r²SCAN+U run on Cu2WO4 (I41/amd, #141) finished: density = 6.11 g/cm³, energy above competing phases = 110 meV/atom
GGA-PBEsol run on Li2PdO2 (Immm) finished: density = 4.95 g/cm³, energy above competing phases = -15 meV/atom; vs experimental value: density 4.85 g/cm³ (Li2CuO2 type, single crystal, X-ray density, single-crystal X-ray diffraction)
optB86b-vdW run on HgI2 (P63/mmc, #194) finished: density = 7.03 g/cm³, energy above competing phases = 136 meV/atom; vs experimental value: HgI2 (P42/nmc): density 6270 kg/m³
r²SCAN run on beta-SrSi2 (I41/amd, #141) finished: density = 3.50 g/cm³, energy above competing phases = 11 meV/atom, cohesive energy = 4.12 eV/atom, states at Fermi level = 0.28 per eV per atom; vs experimental value: density 3.51 g/cm³ (α-ThSi2 type, high-pressure high-temperature synthesised form, X-ray diffraction)